Calculated properties

* C₂₈H₂₆CuN₄O₁₀ (P1̄, #2): r2SCAN+rVV10 mean Bader charge on nitrogen atoms -1.34 e, mean Bader charge on hydrogen atoms 0.24 e, mean Bader charge on copper atoms 1.22 e, mean Bader charge on carbon atoms 0.37 e, mean Bader charge on oxygen atoms -1.24 e